We ran GGA-PBE on the (001) surface of rock-salt MgS (Fm-3m) (12.9 Å film) and found that its theoretical E$_g$ is 2.78 eV. We ran GGA-PBE on In2GaAlSeS5 (P1) and found that its theoretical E$_g$ is 0.48 eV. We ran rev-vdW-DF2 on HfNbS$_4$ (P$\bar{3}$m1, #164) and found that its DOS near E$_F$ (about ±0.4 eV) is 0.343 states/eV per atom. We ran GGA-PBEsol on CaGa$_2$ (P6$_3$/mmc, #194) and found that its mean atomic volume is 20.4 Å³ per atom. When a neutral La vacancy in rock-salt LaAs (Fm-3m) (32-atom cell) is calculated with GGA-PBE, the DOS near E$_F$ (about ±0.4 eV) is 0.377 states/eV per atom. When a sheet of In3Te4 (R-3m) (2 layers) is calculated with PBE+D3(BJ), the cleavage energy is 0.47 J/m2. When C$_5$NbSi$_4$ (Cm, #8) is calculated with GGA-PBE, the DOS near E$_F$ (about ±0.4 eV) is 0.222 states/eV per atom. We ran GGA-PBEsol on Si2SbAs3O14 (P3) and found that its E$_f$ is -1.40 eV atom⁻¹. We ran WC on the neutral Co vacancy in CoFe$_7$ (Im$\bar{3}$m, #229) (periodic cell with 32 atoms) and found that its DOS near E$_F$ (about ±0.4 eV) is 0.852 states/eV per atom, its spin polarisation of the electronic states near the Fermi level is 16.68 %, its net spin magnetization integrated over the cell is 69.14 Bohr magnetons and its largest single-site spin moment (m$_{max}$) is 2.431 Bohr magnetons. We ran r²SCAN on Sn3Si5 (P-43m) and found that its effective mass of electrons is 0.18 mₑ. When Cd$_2$PbS$_3$ (Imm2, #44) is calculated with HSE06@PBE, the theoretical E$_g$ is 2.41 eV. When AlN$_2$W(11$\bar{2}$0) (P3m1, #156) (d$_{slab}$ = 4.5 Å) is calculated with MACE-MPA-0 (machine-learned potential), the surface formation energy is 1.56 J/m2. When a (100) film of NiSi (about 10 Å thick, with Ge for the outermost Si) is calculated with DFT-LDA, the DOS near E$_F$ (about ±0.2 eV) is 0.417 states/eV per atom. We ran DFT-LDA on MoN$_2$Zr(11$\bar{2}$0) (P$\bar{6}$m2, #187) (d$_{slab}$ = 9.0 Å) and found that its vacuum work function is 3.65 eV. When ZnCdS2 (P-4m2) is calculated with PET-OMat-S+D3(BJ) (machine-learned potential), the mean atomic volume is 22.2 Å³ per atom. We ran revPBE on wurtzite GaN(10$\bar{1}$0) (d$_{slab}$ = 11.2 Å) (remark: doubtful: it includes the strain energy of another functional's geometry) and found that its surface formation energy is 1.54 J/m2. We ran PET-MAD-S 1.6 (machine-learned potential) on Y3CdAlS7 (P63) and found that its E$_f$ is -1.90 eV atom⁻¹. When CLi(100) (Immm, #71) (d$_{slab}$ = 10.9 Å) is calculated with r²SCAN, the theoretical E$_g$ is 3.66 eV. When the neutral Ti vacancy in P$_2$S$_6$Ti (Fdd2, #43) (36-atom supercell, elemental reference states) is calculated with MACE-MPA-0+D3(BJ) (machine-learned potential), the E$_f$ is 6.18 eV. When SeSn$_3$Te$_2$(11$\bar{2}$0) (P$\bar{3}$m1, #164) (d$_{slab}$ = 6.6 Å) is calculated with GGA-PBEsol, the vacuum work function is 4.25 eV. We ran PBE+D3(BJ) on a neutral Pt antisite on the Se site (site 2 of 4) in ordered PtS$_{0.4}$Se$_{1.6}$ (P$\bar{3}$m1, #164) (periodic cell with 45 atoms) and found that its mean radial shift ⟨Δr⟩ of the defect's first neighbours (negative if inward) is -0.048 Å and its maximum host-atom displacement is 0.156 Å. When a neutral O interstitial in CIn$_2$O (R3m, #160) (periodic cell with 28 atoms) is calculated with r2SCAN+D3(BJ)-ATM, the DOS near E$_F$ (about ±0.4 eV) is 0.169 states/eV per atom. When CaFeO$_7$P$_2$ (P$\bar{1}$, #2) is calculated with GGA-PBEsol, the largest single-site spin moment (m$_{max}$) is 3.361 Bohr magnetons. When C$_2$MoSi(11$\bar{2}$0) (P6$_3$mc, #186) (d$_{slab}$ = 6.2 Å) is calculated with rev-vdW-DF2, the vacuum work function is 4.94 eV.